DFT results

[r²SCAN+rVV10] single-silanol-terminated (101) surface of α-cristobalite SiO2 with a hydroxyl density of 4.9 nm⁻², etch step (*O)3SiCl + Cl2(g) → (*O)2SiCl2 + *OCl (Cl2 breaking the Si-O back bond), 1.63 nm² slab model: vibrational zero-point correction to ΔE‡ with respect to the pre-reaction adsorption complex = -0.02 eV, ZPE correction to the transition-state energy relative to the separated reactants = 0.00 eV, vibrational zero-point correction to ΔE_ads of the unreacted molecule = 0.02 eV, zero-point vibrational energy (ZPVE) contribution to the reaction energy from isolated reactants to product = 0.01 eV
[r²SCAN+rVV10] otherwise H-terminated Si(110), reaction BH3(g) → BH2* + H* (dissociative adsorption) at two bonded surface atoms (bare Si and bare Si), lateral cell area of 1.25 nm² (remark: the saddle covers only a later part of the step): zero-point-energy correction to the energy barrier from the initial state of the path = -0.04 eV, zero-point energy correction to the transition-state energy relative to the separated reactants = 0.07 eV